DFT results

Calculations on the reaction Ru(EtCp)2 → Ru(EtCp)* + EtCp* (Ru(EtCp)2 = bis(ethylcyclopentadienyl)ruthenium) on aminated (001) surface of monoclinic HfO$_2$ with bridging NH$_2$ and OH densities of 3.8 and 3.8 nm⁻², respectively (10 Pa gas pressure, 1.06 nm² cell) with transition-state theory on rev-vdW-DF2//r²SCAN+rVV10 (remark: this method missed its lab check on sticking probabilities; a lower path may exist; crowded by its periodic images; the product can fall back, so it assumes a further step that takes 1 s; the slab has a lower form; with estimated vibrations) yield a log10 of the site-normalised net rate (s⁻¹) at 150 °C, parallel reactions not considered of -39.4, a log10 of the site-normalised net rate (s⁻¹) at 250 °C, parallel reactions not considered of -34.5, a log10 of the site-normalised net rate (s⁻¹) at 350 °C, parallel reactions not considered of -31.2 and a log10 of the site-normalised net rate (s⁻¹) at 450 °C, parallel reactions not considered of -28.8.